{"formula": "a-HfO2/ML-WSe2", "case": "O atom (bonded to 4 Hf at 2.05 to 2.76 Å; 4.0 Å from the defect's centre; 3.9 Å into the amorphous HfO2 from the other interface) at interstitial H (charge -1; 6.6 Å into the amorphous HfO2 from the interface) in a stack", "xc": "r2SCAN ΔSCF on HSE06+D3(BJ) geometries", "remark": "atoms' shifts narrowly missed their lab check; one small model of the interface; includes a wider rearrangement of the stack", "core-level O 1s binding-energy shift (relative to the mean line inside the amorphous HfO2 without the defect) [eV]": -0.57}
{"formula": "HfO2", "sg": "Pca21", "case": "Al on Hf's site next to N on O's site, charge +3, spin 1/2, on the O site with 3 Hf at a mean 2.10 Å, about C1 symmetry, nucleus: N with 2 O at 1.32 to 1.35 Å and 1 Al at 1.95 Å, part of the defect and with the most spin", "xc": "r2SCAN on HSE06 geometries", "remark": "the electron may be partly the host's own", "quadrupole coupling eQVzz/h of ¹⁴N [MHz]": 4.87, "net spin on the atom (in its Voronoi cell) [electrons]": 0.566}